Calculated properties

DFT (r2SCAN) gives rhombohedral Ta2W4Mo (space group No. 166) an average volume of tantalum atoms by Bader partitioning of 14.6 Å³, an average volume of tungsten atoms by Bader partitioning of 17.2 Å³ and an average volume of molybdenum atoms by Bader partitioning of 16.5 Å³.
r2SCAN+U shifted to the HSE06 gap predicts that orthorhombic GdFeO3 (space group No. 62) has a refractive index for 589 nm light polarised parallel to the a-axis of 2.33, a refractive index nb at 589 nm of 2.28 and a refractive index nc at 589 nm of 2.31.
DFT (r2SCAN) gives tetragonal Ti9Zn2Ga (space group No. 123) a ⟨q_Bader⟩(Ti) of 0.54 e, a ⟨q_Bader⟩(Zn) of -1.59 e and a ⟨q_Bader⟩(Ga) of -1.72 e.
DFT (r2SCAN) gives hexagonal Gd7Pt3 (space group No. 186) a formation energy per atom of -0.9 eV/atom.
DFT (r2SCAN) predicts that RhIn8Bi2 (space group Cm) has an electric field gradient Vzz at Rh of 1.85 ×10²¹ V/m² and an asymmetry parameter of the electric field gradient at Rh of 0.50.
r2SCAN+rVV10 gives monoclinic K2La2PaSe6 (space group No. 12) an electric field gradient Vzz at K of -0.94 ×10²¹ V/m², an asymmetry parameter of the electric field gradient at K of 0.13, a K quadrupolar coupling constant CQ (absolute value) of 1.37 MHz, a K NQR frequency ν_NQR (highest line) of 0.686 MHz, an electric field gradient Vzz at La of 5.56 ×10²¹ V/m² and an asymmetry parameter of the electric field gradient at La of 0.08.
hybrid DFT (HSE06) gives orthorhombic Ca5Sn4 (space group No. 62) a calculated Eg of 0.0 eV.
r2SCAN shifted to the HSE06 gap gives BaTiTeO6 (space group P312) a long-wavelength index of refraction of 1.90, a high-frequency dielectric constant of 3.60, a n(589 nm) of 1.94, a Δn (long-wavelength limit) of 0.080, a birefringence at 589 nm of 0.091 and an Abbe number of 31.
DFT (r2SCAN) predicts that hexagonal La3NiSn3Ge2 (space group No. 189) has an interband part of Im ε(ω) at a photon energy of 3 eV of 16 and an interband part of Im ε(ω) at a photon energy of 5 eV of 8.1.
DFT (r2SCAN) gives cubic Ta7Ir (space group No. 200) an atomic volume of 18 Å3/atom.
r2SCAN+rVV10 predicts that rhombohedral La8P3Se4S (space group No. 166) has a small-sphere absorption in water over the 400–700 nm range of 9.8 μm²/μm³ and a small-sphere absorption in water over the 700–1350 nm range of 28 μm²/μm³.
DFT (r2SCAN) gives rhombohedral SrTa2O3(PO4)2 (space group No. 166) a B/G of 1.61, a longitudinal acoustic velocity of 5.81 km/s, a transverse wave speed cT of 3.39 km/s, an average elastic wave velocity vm of 3.76 km/s, a T_Debye of 465 K and a minimum lattice thermal conductivity κ_min of 1.2 W m⁻¹ K⁻¹.
DFT (r2SCAN) predicts that trigonal BaCaPd2As2 (space group No. 164) has a worst-axis resistivity scaling figure of merit ρ0 × λ of 36.5 ×10⁻¹⁶ Ω m².
hybrid DFT (HSE06) predicts that CuGeO3 (space group P-1) has a highest Cu on-site moment magnitude within atom-centered spheres of 0.78 μB.
r2SCAN+U gives MgMnF5 (space group P21/c) a net magnetization of 0.0 μ_B/atom.
DFT (r2SCAN) gives Pd12Al3Sb (space group P4/mmm) a formation energy per atom of -0.6 eV/atom.
r2SCAN+rVV10 predicts that Ta3Br7 (space group Cmce) has a B/G of 1.28, a longitudinal acoustic velocity of 2.54 km/s, a transverse wave speed cT of 1.57 km/s, an average elastic wave velocity vm of 1.73 km/s, a T_Debye of 172 K and a minimum lattice thermal conductivity κ_min of 0.35 W m⁻¹ K⁻¹.
r2SCAN+rVV10 predicts that orthorhombic Nd(HSeO3)(SeO3)·2H2O (space group No. 19) has a hole eff. mass (b direction) of 4.4 m_0, a hole effective mass along the a axis of 10 m_0 and a c-axis hole mass mh,c of 35 m_0.
hybrid DFT (HSE06) gives trigonal TlNiRhCl6 (space group No. 149) a calculated minimum direct band gap of 3.27 eV and a calculated fundamental gap including spin–orbit effects of 3.03 eV.
r2SCAN+rVV10 predicts that Cs3AlS3 (space group P21/c) has an average volume of cesium atoms by Bader partitioning of 37.7 Å³, an average volume of aluminum atoms by Bader partitioning of 5.3 Å³ and an average volume of sulfur atoms by Bader partitioning of 38.2 Å³.
DFT (r2SCAN) gives hexagonal Mg3Rh (space group No. 194) an electronic DOS at the Fermi energy of 0.37 per eV per atom.
DFT (r2SCAN) gives hexagonal EuNi2Cu3 (space group No. 191) a 3d-projected electron count per Cu site in the occupied bands of 9.7 and a barycentre of the filled part of the Cu 3d band referenced to the Fermi energy of -3.09 eV.
r2SCAN with spin–orbit coupling predicts that RbMnZrSe3 (space group Cmcm) has a spin magnetization μ₀M of 0.30 T.
r2SCAN+rVV10 predicts that monoclinic Rb2LiPaTe4 (space group No. 10) has a formation energy per atom of -1.2 eV/atom.
hybrid DFT (HSE06) gives orthorhombic Eu3GaP3 (space group No. 64) a calculated Eg of 0.0 eV.
DFT (r2SCAN) gives monoclinic Ce2UTaN6 (space group No. 14) an intraband plasma frequency of 0.48 eV, a root-mean-square Fermi velocity of 0.51 ×10⁵ m/s, a ρλ of 119 ×10⁻¹⁶ Ω m², a lowest plasma frequency ωp of 0.39 eV, a highest plasma frequency ωp in any direction of 0.54 eV and a figure of merit ρλ along the optimal transport axis of 99.3 ×10⁻¹⁶ Ω m².
DFT (r2SCAN) gives tetragonal Ba2Pt4InGa3 (space group No. 115) an interband part of Im ε(ω) at a photon energy of 0.5 eV of 58, an interband part of Im ε(ω) at a photon energy of 0.75 eV of 54, an interband part of Im ε(ω) at a photon energy of 1 eV of 30, an interband part of Im ε(ω) at a photon energy of 1.25 eV of 24, an interband part of Im ε(ω) at a photon energy of 1.5 eV of 21 and an interband part of Im ε(ω) at a photon energy of 2 eV of 14.
DFT (r2SCAN) gives orthorhombic SrCa2Al4 (space group No. 71) an electronic DOS at the Fermi energy of 0.49 per eV per atom.
r2SCAN+rVV10 gives monoclinic La4IrTe2S (space group No. 10) an electronic DOS at the Fermi energy of 0.72 per eV per atom.
r2SCAN+rVV10 gives Y4P3 (space group R-3m) an Y-4d N(EF) per eV per Y atom of 0.45 and a P-3p N(EF) per eV per P atom of 0.037.
hybrid DFT (HSE06) gives PtAuInTe3 (space group Cmcm) a calculated fundamental gap including spin–orbit effects of 0.00 eV.
hybrid DFT (HSE06) gives hexagonal RbCaP3O9 (space group No. 188) a calculated minimum direct band gap of 7.10 eV and a calculated fundamental gap including spin–orbit effects of 6.96 eV.